Compound, Space group, Functional, Hole mass (harmonic mean over directions) [m_e], Median energy of the optical transitions [eV]
BeZnSi2As4, #121, r2SCAN meta-GGA, 0.213, 4.535